First-principles data

crystal	symmetry	system	functional	remark	result
V_N near the SiO2/Si3N4 interface	-	3.1 Å into the amorphous Si3N4 from interface 1, at a site bonded to 3 Si	TASK	one site in one model; a nearby site is lower; a lower state of another sort isn't counted; not converged with the cell's size; the same calculation in HSE06 missed its lab check	disproportionation energy U_eff for 2 D^q → D^(q+1) + D^(q−1), q = -2 -1.82 eV; disproportionation energy U_eff for 2 D^q → D^(q+1) + D^(q−1), q = -3 1.68 eV
clean amorphous InGaZnO4 surface	-	etch step CH3Cl(g) → CH3 (on 1 O) + Cl (on 2 Zn) (CH3Cl breaking its C-Cl bond), 1.16 nm² cell	transition-state theory on ωB97M-V//r2SCAN+rVV10	not checked against measurements; one patch of a glass that a learned potential made	log10 of the gas-surface reaction rate per open site in s⁻¹ at 1 Torr and 250 °C, gas phase as the initial state 4.0; log10 of the gas-surface reaction rate per open site in s⁻¹ at 1 Torr and 600 °C, gas phase as the initial state 3.4; log10(k/s⁻¹) from the adsorbed state at 25 °C 0.3; log10(k/s⁻¹) from the adsorbed state at 250 °C 5.4; log10(k/s⁻¹) from the adsorbed state at 600 °C 8.1
amorphous SiO2 with 4.1 OH per nm²	-	C atom (in C4H10OSi; bonded to 2 H and 2 C) of the adsorbed product of the step O-H* + O-Si(nPr)(OMe)2* → (O)2Si(nPr)(OMe)* + MeOH (earlier: Si(nPr)(OMe)3 binds at O-H and loses OMe as MeOH), coverage 0.69 per nm²	r2SCAN ΔSCF on r2SCAN+rVV10 geometries	its lab check passed, but had no case like this; one small patch, and a learned potential made the glass; the surface is metastable, as it has a lower form; the product may have lower forms	C 1s binding energy (referenced to the vacuum level of the adsorbate-free surface, calibrated to one measured line) 290.84 eV
the reaction cyclo[CH(SiH)CHCHCHCH]* → cyclo[CH(Si)CHCHCHCH]* + H* on Ni/Si-terminated NiSi(111)	-	-	r2SCAN+rVV10//rev-vdW-DF2	the same calculation in rev-vdW-DF2 missed its lab check; the saddle is mainly another motion than the bond's breaking	Ea from the adsorbed reactant 0.57 eV
bare ruthenium(0001)	-	tetrakis(dimethylamido)hafnium adsorbed on a full inhibitor layer of iodoethane (bound by EtI → C2H4* + I* + ½ H2; 2.5 per nm²), 1.57 nm² cell	transition-state theory on rev-vdW-DF2//r2SCAN+rVV10	not checked against measurements; with estimated vibrations	Arrhenius activation energy for molecular desorption (250 °C) 0.70 eV; log10 of the rate constant for non-dissociative desorption in s⁻¹ at 150 °C 10.8; log10 of the rate constant for non-dissociative desorption in s⁻¹ at 250 °C 12.4
Lu5Si3C	P63/mcm, #193	r2SCAN structure	PBEsol + Boltzmann transport with a constant mean free path	not checked against measurements	transverse orbital magnetoresistance Δρ/ρ at Bλ = 100 T nm (averaged over three axes) 2.4 %; transverse orbital magnetoresistance Δρ/ρ at Bλ = 1000 T nm (averaged over three axes) 42 %; longitudinal Lorentz-force magnetoresistance Δρ/ρ0 (three-axis mean, B × mean free path = 100 T nm) 1.0 %; longitudinal Lorentz-force magnetoresistance Δρ/ρ0 (three-axis mean, B × mean free path = 1000 T nm) 15 %
AlN	P63mc, #186	ordered alloy with Sc substituting for 1 of 8 Al atoms, wurtzite structure, neutral Al7ScN8 cell of symmetry P3m1, in shear on (10-10) along [-12-10], other stresses relaxed	DFT (r2SCAN)	on a k-mesh that may miss the band edges	theoretical energy gap between the highest occupied and lowest unoccupied states at 17.5% shear strain (vanishing if the guest species supplies carriers) 4.26 eV; theoretical energy gap between the highest occupied and lowest unoccupied states at 21% shear strain (vanishing if the guest species supplies carriers) 4.11 eV; theoretical energy gap between the highest occupied and lowest unoccupied states at 24.5% shear strain (vanishing if the guest species supplies carriers) 3.96 eV
gas-phase dissociative electron attachment e⁻ + GeMe2(NH2)2 → GeMe(NH2)2 + CH3⁻	-	-	PBE0-D3(BJ)//ωB97X-D3(BJ)	not checked against measurements	thermochemical onset at 0 K 3.29 eV